{"formula": "initially clean Ge(100)-p(2×2) (asymmetric dimers) with 1.6 HF/nm² added", "case": "recoil ejection of GeF from the surface, recoil: 6.676 eV to whole GeF, direction: outward normal, Ge-Ge bonds to surface: 3, depth of group's Ge below highest atom: 1.68 Å, cell: 1.28 nm², temperature: 0 K, one trajectory", "xc": "r2SCAN molecular dynamics", "force on GeF at 14.8 fs (positive back toward the surface) [eV/Å]": 2.65, "force on GeF at 29.8 fs (positive back toward the surface) [eV/Å]": 3.14, "force on GeF at 47.8 fs (positive back toward the surface) [eV/Å]": 1.64, "force on GeF at 67.3 fs (positive back toward the surface) [eV/Å]": 1.15, "force on GeF at 89.8 fs (positive back toward the surface) [eV/Å]": 1.10, "force on GeF at 115.3 fs (positive back toward the surface) [eV/Å]": 0.98}